First-principles data

[r2SCAN meta-GGA] LiTaF6 [C2/m] (remark: without LO-TO splitting): top optical phonon = 708 cm⁻¹
[DFT (PBEsol)] MgCu2HfTe4 [#121] (remark: without LO-TO splitting): top optical phonon = 244 cm⁻¹
[DFT (PBEsol)] K2NiF4-type Rb2MgF4 (remark: without LO-TO splitting): top optical phonon = 412 cm⁻¹
[DFT (PBEsol)] Au2AgNiIn2 [#5] (remark: without LO-TO splitting): top optical phonon = 233 cm⁻¹
[r2SCAN meta-GGA] Mn2B2Si [#65], -2.4% biaxial strain in the (001) plane (remark: without LO-TO splitting): top optical phonon = 1031 cm⁻¹
[DFT (PBEsol)] LaCuSeTe [#166] (remark: without LO-TO splitting): top optical phonon = 187 cm⁻¹
[HSE06 hybrid DFT] RbMg4P2As [#123], +3.6% uniaxial strain along [100] (remark: without LO-TO splitting): top optical phonon = 360 cm⁻¹
[PET-OMat-S (machine-learned potential)] BaMg2Cu2 [#139], -0.75% uniaxial strain along [001] (remark: without LO-TO splitting): top optical phonon = 228 cm⁻¹